Y3AlN (space group Pm-3m, cubic) was studied in DFT-PBEsol, where its density of states within about 0.4 eV of the Fermi energy equals 0.381 states/eV per atom. NiCu2Al (space group P4/mmm, tetragonal) was studied in DFT-PBEsol, where its density of states within about 0.4 eV of the Fermi energy equals 0.421 states/eV per atom. A V_Ni^× center (11-fold site) in Ni8InSn2 (space group Immm, orthorhombic) (33-site supercell) was studied in DFT (LDA), where its density of states within about 0.4 eV of the Fermi energy equals 0.952 states/eV per atom. Within WC, a V_Pd^× center (site 1 of 2) in CaPd6In6 (space group C2/m, monoclinic) (26-site supercell) is found to have a density of states within about 0.4 eV of the Fermi energy of 0.465 states/eV per atom. An I_Te center in TiSTe (space group P2/m, monoclinic) (1 of 8 replaced) was studied in HSE06+D3(BJ), where its density of states within about 0.4 eV of the Fermi energy equals 0.285 states/eV per atom. Within DFT-r2SCAN, a Zn_Al center in fluorite-type platinum dialuminide (1 of 16 replaced) is found to have a density of states within about 0.4 eV of the Fermi energy of 0.374 states/eV per atom. Au substituting for Pt in Mg2LaPt2 (space group I4/mmm) (1 in 10) was studied in DFT-PBEsol, where its density of states within about 0.4 eV of the Fermi energy equals 0.483 states/eV per atom. CrSi2-type tantalum digermanide was studied in WC, where its density of states within about 0.4 eV of the Fermi energy equals 0.322 states/eV per atom. A Se_P center in Zr5Pb3P (space group P63/mcm, hexagonal) (1 of 4 replaced) was studied in DFT-PBEsol, where its density of states within about 0.4 eV of the Fermi energy equals 0.531 states/eV per atom. Within DFT-PBEsol, NbMoSe2Te2 (space group P-6m2) is found to have a density of states within about 0.4 eV of the Fermi energy of 0.590 states/eV per atom. Within BEEF-vdW, Ca2Ni (space group Pnma, orthorhombic) is found to have a density of states within about 0.4 eV of the Fermi energy of 0.843 states/eV per atom. Within DFT-r2SCAN, a Li_Al center in tetragonal Pt3Al (space group P4/mbm, tetragonal) (1 of 8 replaced) is found to have a density of states within about 0.4 eV of the Fermi energy of 0.558 states/eV per atom.